DFT results

PBEsol run on AlMgB4 [Immm, no. 71], neutral aluminum monovacancy, 24-atom supercell, elemental reference states finished: energy of formation = 2.27 eV